MgZnO2 (space group P3m1) was studied in r2SCAN, where its formation enthalpy equals -2.25 eV per atom.

Cu9Sc5Se12 (space group Pm) was studied in Boltzmann equation in r2SCAN+rVV10, where its average relative linewidth ⟨Γ/ω⟩ at room temperature from the r2SCAN phonon Boltzmann equation equals 8.15 %.

orthorhombic lanthanum rhodium platinum boride La2Rh5PtB4 (space group Pmmm, #47) (spin-orbit: if heavy) was studied in Eliashberg theory (on r2SCAN's linear response, with PBEsol's spin-orbit correction), where its superconducting transition temperature from isotropic Eliashberg theory equals 1.6 K, its superconducting transition temperature from anisotropic Eliashberg theory in r2SCAN, including any correction for spin-orbit coupling equals 2.4 K, its λep equals 0.55, its logarithmic average phonon frequency ω_log in r2SCAN, including any spin-orbit correction equals 14.7 meV, its r2SCAN electronic specific heat coefficient γ, including any spin-orbit correction equals 13.30 mJ/(mol K²) and its defect-free London length λL calculated with r2SCAN, including the spin-orbit correction if any equals 52 nm.

Within r2SCAN+U, orthorhombic strontium copper oxide SrCu10O6 (space group Aea2, #41) is found to have a bulk modulus of 66 GPa.

Within r2SCAN+U, Rh2O3(II)-type Fe2O3 (space group Pbcn) (remark: without scattering by spins) is found to have a κL along a at room temperature (BTE, r2SCAN+U) of 8.40 W/mK, a r2SCAN+U phonon thermal conductivity in the b direction at room temperature from the Boltzmann transport equation of 9.36 W/mK, a lattice thermal conductivity along the c axis at room temperature (BTE, r2SCAN+U) of 8.43 W/mK, a phonon thermal conductivity κph in the direction where it is highest, from the Boltzmann equation with r2SCAN+U at room temperature of 9.36 W/mK and an average lattice thermal conductivity of the isotopically pure crystal at room temperature (BTE, r2SCAN+U) of 8.76 W/mK. Experimentally, Fe2O3 (haematite, R-3c) has a thermal conductivity of 14.8 W/(m K) (single crystal, in the basal plane, 298 K) and a thermal conductivity of 12.1 W/(m K) (single crystal, along c, 298 K).

Li6Zn5Mo11N22 (space group P3m1) was studied in r2SCAN+rVV10, where its formation enthalpy equals -0.62 eV per atom.

Within Meep, on r2SCAN with the gap of HSE06, rhombohedral Y2Gd2O4TeF2 (space group R-3m, #166) is found to have an extinction ratio of the wire grid at 193 nm of 35.4 dB and a wire grid polarizer transmission (193 nm) of 22 %.

Within r2SCANh, orthorhombic silver mercury bromide AgHg4Br5 (space group Imm2, #44) is found to have a static relative permittivity of 28.7.